DFT results

CuTcCl$_6$ (space group C2/m, monoclinic) was studied in r2SCAN+U+rVV10, where its formation energy relative to the convex hull equals 26 meV atom⁻¹ and its theoretical density equals 3.43 g cm⁻³.
Within r2SCAN+U, Ba2TiVO6 (space group I4/mmm) is found to have an unsigned quadrupole coupling constant (QCC) of Ti of 32.9 MHz, a maximum titanium nuclear quadrupole resonance (NQR) frequency of 7.06 MHz, a principal component of the electric field gradient at the vanadium site of 1.54 ×10²¹ V/m², an electric field gradient asymmetry η at the vanadium nucleus of 0.00, an unsigned quadrupole coupling constant (QCC) of V of 1.93 MHz and a maximum vanadium nuclear quadrupole resonance (NQR) frequency of 0.414 MHz.
ZrTe$_2$Br$_5$ (space group C2/m, monoclinic) was studied in r2SCAN+rVV10 shifted to the HSE06 gap, where its calculated blueshift of the absorption onset from the bandgap equals 0.16 eV, its direct absorption edge (α = 10 μm⁻¹) equals 1.64 eV, its α$_{dir}$(589 nm) equals 11 per μm and its ideal PCE at 0.5 μm absorber thickness (direct transitions only) equals 27.1 %.
Within DFT (r2SCAN), AgAu$_6$Zn$_3$ (space group P2$_1$/m, monoclinic) is found to have a density of states at the Fermi energy of 0.27 per eV per atom.